[transition-state theory on r²SCAN+rVV10] Si(111) with a monolayer of H (one on each outermost Si atom), etch step (*Si)3Si• + CH2F2(g) → (*Si)3SiF + CH2F(g) (the dangling bond taking F from CH2F2), simulation cell of 1.15 nm² (remark: this method missed its lab check on barriers; semilocal DFT tends to lower or remove radicals' barriers): log10 of the elementary-step rate per free surface site in s⁻¹ from the gas at p = 1 Torr and T = 25 °C = -10.2, log10 of the elementary-step rate per free surface site in s⁻¹ from the gas at p = 1 Torr and T = 250 °C = -4.3, log10 of the elementary-step rate per free surface site in s⁻¹ from the gas at p = 1 Torr and T = 600 °C = -1.0, log base 10 of the per-second reaction rate constant of the adsorbed species at 25 °C = -2.7, log base 10 of the per-second reaction rate constant of the adsorbed species at 250 °C = 3.9
[transition-state theory on ωB97M-V//r²SCAN+rVV10 with a CCSD(T) cluster correction] amorphous SiO2 film surface carrying 4.1 fluorine atoms per nm², ligand transfer F* + SiCl4 → Cl* + SiFCl3, which hands Cl to a top Si atom (originally bonded to 3 O and 1 F), surface area of 1.45 nm² per cell (remark: r2SCAN+rVV10 missed its lab check on barriers; one patch of a glass that a learned potential made): log10 of the gas-surface reaction rate per open site in s⁻¹ at 1 Torr and 150 °C, gas phase as the initial state = -21.2, log10 of the gas-surface reaction rate per open site in s⁻¹ at 1 Torr and 250 °C, gas phase as the initial state = -17.0, log10 of the gas-surface reaction rate per open site in s⁻¹ at 1 Torr and 350 °C, gas phase as the initial state = -14.1, log10 of the kinetic constant in s⁻¹ for the adsorbed molecule passing over the barrier at 150 °C = -16.1, log10 of the kinetic constant in s⁻¹ for the adsorbed molecule passing over the barrier at 250 °C = -10.8, log10 of the kinetic constant in s⁻¹ for the adsorbed molecule passing over the barrier at 350 °C = -7.1